r2SCAN+rVV10 run on monoclinic HfO₂ (P21/c) alloyed with Sc and V at 3.12% and 3.12% of the metal sites, respectively, fully relaxed, single Hf₃₀ScVO₆₄ SQS finished: average Bader charge of Sc = 2.12 e, average Bader charge of Hf = 2.72 e, average Bader charge of V = 2.34 e, average Bader charge of O = -1.35 e